{"formula": "4H-SiC", "case": "Ge substituting for Si complexed with B substituting for C, in its lowest form at each charge", "xc": "r²SCAN", "remark": "not checked against measurements", "relaxation volume for q = -1, EF at the VBM [Å^3]": 8.1, "relaxation volume at charge -1, Fermi level at the bottom of the conduction band [Å^3]": 7.7, "formation energy shift per percent of tensile biaxial (001) strain, q = -1, at EF = EV [meV/%]": -173, "strain derivative of the defect formation energy for uniaxial stress along [100] (tensile strain positive), charge state -1, EF at the VBM, minimum over defect orientations [meV/%]": -73, "max. dE_f/dε over orientations (uniaxial stress ∥ [100], tensile ε > 0, q = -1, EF = E_VBM) [meV/%]": -68}
{"formula": "baddeleyite-type HfO₂", "case": "Sn substituting for Hf complexed with Mg substituting for Hf, in its lowest form at each charge", "xc": "HSE06", "remark": "not checked against measurements", "relaxation volume for q = -2, EF at the VBM [Å^3]": 2.0, "relaxation volume at charge -2, Fermi level at the bottom of the conduction band [Å^3]": 1.9, "formation energy shift per percent of tensile biaxial (001) strain, q = -2, at EF = EV [meV/%]": -24, "strain derivative of the defect formation energy under uniaxial tension along [100], charge state -2, Fermi level at the VBM [meV/%]": -84}
{"formula": "α-Al₂O₃", "sg": "R-3c, No. 167", "case": "Zr substituting for Al complexed with Cl substituting for O, in its lowest form at each charge", "xc": "HSE06", "remark": "not checked against measurements", "relaxation volume for q = +1, EF at the VBM [Å^3]": 22.3, "relaxation volume at charge +1, Fermi level at the bottom of the conduction band [Å^3]": 30.5}
{"formula": "monoclinic ZrO₂", "sg": "P2₁/c, No. 14", "case": "Ti substituting for Zr complexed with F substituting for O, in its lowest form at each charge", "xc": "r²SCAN", "remark": "not checked against measurements", "relaxation volume for q = -1, EF at the VBM [Å^3]": 0.6, "relaxation volume at charge -1, Fermi level at the bottom of the conduction band [Å^3]": 0.5}